First-principles data

[r²SCAN+rVV10] vertical MoS2/BiTeBr heterostructure of monolayers: interfacial binding energy (Eb) = 12.8 meV/Å^2, interfacial distance = 3.37 Å, interface dipole barrier = 0.0171 eV
[r²SCAN+rVV10] vertical CdCl2/SnSe2 heterostructure of monolayers: interfacial binding energy (Eb) = 10.1 meV/Å^2, interfacial distance = 3.44 Å, interface dipole barrier = -0.0575 eV
[r²SCAN+rVV10] vertical HfNCl/In2Se3-oct heterostructure of monolayers: interfacial binding energy (Eb) = 12.2 meV/Å^2, interfacial distance = 3.45 Å, interface dipole barrier = -0.0887 eV
[r²SCAN+rVV10] vertical MoSTe/BiTeCl heterostructure of monolayers (remark: unreliable, as it has next to no gap): interfacial binding energy (Eb) = 13.4 meV/Å^2, interfacial distance = 3.56 Å, interface dipole barrier = -0.647 eV
[r²SCAN+rVV10] ZrSeS on antimonene (remark: unreliable, as it has next to no gap): interfacial binding energy (Eb) = 12.9 meV/Å^2, interfacial distance = 3.47 Å, interface dipole barrier = 0.222 eV
[r²SCAN+rVV10] vertical Bi2Te2S/BiTeBr heterostructure of monolayers: interfacial binding energy (Eb) = 11.1 meV/Å^2, interfacial distance = 3.54 Å, interface dipole barrier = -0.0233 eV
[r²SCAN+rVV10] SnO on PtTeS: interfacial binding energy (Eb) = 14.9 meV/Å^2, interfacial distance = 3.37 Å, interface dipole barrier = -0.658 eV
[r²SCAN+rVV10] vertical MoSeTe/WTe2 heterostructure of monolayers: interfacial binding energy (Eb) = 17.3 meV/Å^2, interfacial distance = 3.92 Å, interface dipole barrier = -0.0161 eV
[r²SCAN+rVV10] vertical WS2/antimonene heterostructure of monolayers: interfacial binding energy (Eb) = 13.6 meV/Å^2, interfacial distance = 3.62 Å, interface dipole barrier = 0.0172 eV
[r²SCAN+rVV10] vertical WTeS/WSSe heterostructure of monolayers: interfacial binding energy (Eb) = 18.0 meV/Å^2, interfacial distance = 3.45 Å, interface dipole barrier = 0.0775 eV
[r²SCAN+rVV10] vertical Cu2WS4/WSeS heterostructure of monolayers: interfacial binding energy (Eb) = 14.4 meV/Å^2, interfacial distance = 3.29 Å, interface dipole barrier = 0.0105 eV
[r²SCAN+rVV10] vertical phosphorene/GaTe heterostructure of monolayers: interfacial binding energy (Eb) = 15.4 meV/Å^2, interfacial distance = 3.65 Å, interface dipole barrier = 0.129 eV